{"formula": "CrAsO4", "sg": "Cmmm", "xc": "r2SCAN+U", "net magnetic moment [μB/atom]": 0.0}